Computed values

1. CdZn2I6 [Fdd2]: r²SCAN+rVV10 compression modulus 9 GPa